an adlayer of tmeda on Co/Si-terminated CoSi(100), 1.56 nm² cell, tmeda: tetramethylethylenediamine by rev-vdW-DF2 (remark: lies above a mixture of thinner and denser layers in rev-vdW-DF2) → work function (1.9 per nm²) 3.16 eV, mean Bader charge per adsorbate (1.9 per nm²) 0.02 e
Mo(110) surface carrying 28.6 adsorbed hydrogen atoms per nm², with no termination before adsorption, 0.84 nm² cell by RPBE//r2SCAN+rVV10 (remark: a rebuilt layer, which a real surface needn't reach; r2SCAN+rVV10 missed its lab check on level shifts) → work function 4.93 eV, change in work function from the unmodified surface 0.55 eV
PtAl (P213), free-standing 0.42 nm diameter [111] nanowire, 8 atoms per repeat, as Al4Pt4 by PBEsol on rescaled r2SCAN geometries (remark: this method missed its lab check on elements' work functions; partly reconstructed from the ideal cut; counted from a Fermi level inside its gap) → work function 4.19 eV
RuAl(110) surface carrying 1.0 adsorbed sulfur atoms per nm², with no adsorbates beforehand, 1.00 nm² cell by RPBE//r2SCAN+rVV10 (remark: r2SCAN+rVV10 missed its lab check on level shifts; r2SCAN+rVV10's magnetism here may be an artefact) → work function 4.71 eV, change in work function from the unmodified surface 0.12 eV